DFT results

Crystal  Space group  System  Theory  Calculated E_gap [eV]  measured
In2Ga2B2AsSb5  Pmm2, no. 25  at 3 GPa  LDA  0.00  -
FeMn3Ni3 intermetallic  R3m, no. 160  -  PBEsol+DMFT  0.00  -
paraelectric TaLiO3  -  +2.25% shear strain between [0001] and [1-100]  rVV10  3.31  unstrained TaLiO3 (R3c): band gap = 4.6 eV
HfZr2Pt4Sb4 (hafnium zirconium platinum antimonide)  I-42m, no. 121  -  HLE17  0.76  -
C18H18Br2N2O2  P-1  -  GW (G0W0@PBEsol)  5.54  -
GaPbBi2 intermetallic  Fm-3m, no. 225  -  HSE12s+SOC  0.00  -
Lu2C (lutetium carbide)  R-3m, no. 166  -  HISS  0.00  -
HfTi2VO8 (hafnium titanium vanadium oxide)  C222, no. 21  -  r2SCAN  0.42  -